r²SCAN gives CsRbSnI₆ (F4̄3m, no. 216) (remark: doubtful: the cell and its end members may not have kept one structure) a formation energy referenced to the Fm3̄m phases of Cs₂SnI₆ and Rb₂SnI₆ of 0.461 meV atom⁻¹.